Calculated properties

an O vacancy near the interface of amorphous Al2O3 on amorphous InGaZn4O7, 6.4 Å into the amorphous InGaZn4O7 from interface 1, at a site bonded to 1 Ga + 1 In + 2 Zn
functional: DFT (r2SCAN)
remark: one site in one model; one charge is only metastable; the glass itself may hold the carrier; not converged with the cell's size; a lower structure may be missing; the same calculation in HSE06 missed its lab check
Et − Ev (+2/+1), a-InGaZn₄O₇: 1.51 eV

an O vacancy with added H near the interface of amorphous HfO2 on amorphous InGaZn4O7, 0.6 Å into the amorphous InGaZn4O7 from interface 1
functional: TASK
remark: one site in one model; the glass itself may hold the carrier; the passivant doesn't stay bonded at the defect; a nearby site is lower; a lower state of another sort isn't counted; includes a wider rearrangement of the stack; its depth differs with its charge; the same calculation in HSE06 missed its lab check
Et − Ev (+3/+1), a-InGaZn₄O₇: 2.07 eV